Calculated properties

[HSE06 hybrid DFT] 3C-SiC, V_Si-O_C, 3C polytype, charge -1, spin 1/2, about Cs symmetry, nucleus: Si with 4 C at 1.88 to 1.89 Å, 4.63 Å from the atom with the most spin, mean of 2 alike: net spin on the atom (in its Voronoi cell) = 0.005 electrons, net s spin on the atom (in its PAW sphere) = 0.001 electrons, net p spin on the atom (in its PAW sphere) = 0.003 electrons, net d spin on the atom (in its PAW sphere) = 0.001 electrons
[optB88-vdW//rev-vdW-DF2] an adlayer of CH3C on Si/Ti-terminated C54-TiSi2(131) (axes a < b < c), 1.11 nm² cell (remark: not checked against measurements): mean formation energy per adsorbate (0.9 per nm², against CH4(g) and H2(g)) = 1.30 eV, mean formation energy per adsorbate (1.8 per nm², against CH4(g) and H2(g)) = 1.26 eV, mean formation energy per adsorbate (2.7 per nm², against CH4(g) and H2(g)) = 1.33 eV, mean formation energy per adsorbate (3.6 per nm², against CH4(g) and H2(g)) = 1.35 eV, mean formation energy per adsorbate (5.4 per nm², against CH4(g) and H2(g)) = 1.43 eV, mean formation energy per adsorbate (7.2 per nm², against CH4(g) and H2(g)) = 1.56 eV